Computed values

LDA gives antimony substituting for tellurium in manganese(II) telluride (P6₃/mmc, hexagonal) (site fraction 1/16) (remark: doubtful) a net spin magnetisation per cell of 32.88 Bohr magnetons and a maximum site-projected spin moment of 2.077 Bohr magnetons.
LDA gives In substituting for Ge (next to 3 S and 3 Se) in Ge3SSeTe (P3m1) (1 in 12) an energy of substitution of -0.2 eV.